Simulation summary

K2W2O7 (space group P21/c), (010) surface, 20.6 Å film
functional: BEEF-vdW
remark: doubtful: it includes the strain energy of another functional's geometry
surface energy: 0.28 J/m²

SrCaU2O8 (space group P2/m), neutral O vacancy (site 3 of 4), 24-atom cell, from the pure elements
functional: DFT-r2SCAN
defect formation energy: 2.20 eV

Ag1 B1 Pt2 (11-20) surface (space group R3m, no. 160), 6.0 Å film
functional: DFT-r2SCAN
work function: 5.02 eV

Au2 Mg1 Sc1 (110) surface (space group Fm-3m, no. 225), 11.7 Å film
functional: HSE12s
remark: doubtful: it includes the strain energy of another functional's geometry
surface energy: 1.11 J/m²

Ge1 Ta1 Ti1 (space group I4/mmm, no. 139)
functional: HISS
density of states within about 0.4 eV of the Fermi level: 0.389 states/eV per atom

Ir3Cu2 (space group R-3m), (10-11) surface, 6.9 Å film
functional: DFT-r2SCAN
work function: 5.02 eV

C6 Ir1 N2 P4 Rh1 Sr6 (space group Pm, no. 6)
functional: rev-vdW-DF2
remark: doubtful: the gap is so narrow that the bands may be inverted
mean electron mass: 1.73 electron masses

Co1 Ga2 Ru1 (110) surface (space group Fm-3m, no. 225), 6.2 Å film
functional: HSE12s
remark: doubtful
net moment: 0.40 μB per atom

Pt9ZnSn2 (space group P4/mmm), neutral Zn-on-Pt antisite (site 3 of 4), 24-atom cell
functional: SCAN+rVV10
density of states within about 0.4 eV of the Fermi level: 0.386 states/eV per atom

Hf2 Nb1 S8 Zr1 (space group P3m1, no. 156)
functional: HSE06+D3(BJ)
density of states within about 0.4 eV of the Fermi level: 0.165 states/eV per atom

WNi2, (110) film, about 11 Å thick ({111} on the underlying cubic axes)
functional: DFT-PBEsol
work function: 5.13 eV

Mo1 S1 Te3 W1 (space group Pm, no. 6), Br_{Te} (site 3 of 6), 1 in 12
functional: r2SCAN+D3(BJ)
density of states within about 0.4 eV of the Fermi level: 0.302 states/eV per atom